First-principles data

Task: estimate the r²SCAN result for orthorhombic BaMg6Sn6 (Immm).
Answer: unscreened free-carrier plasma energy ħω_p 3.97 eV, minimum unscreened plasma energy over polarizations 2.89 eV, first (lowest) plasmon energy 12.25 eV, plasmonic quality factor −ε_1/ε_2 at 633 nm 0.07, solar absorptance α_s (opaque) 34 % and light transmittance τ_v of a 10 nm layer 13 %

Task: estimate the r2SCAN+rVV10 result for La4Ni4Bi3Sb5 (P-4m2).
Answer: volume-specific absorption cross-section σ_abs/V of a small sphere in H₂O (400–700 nm) 20 μm²/μm³ and volume-specific absorption cross-section σ_abs/V of a small sphere in H₂O (700–1350 nm) 6.6 μm²/μm³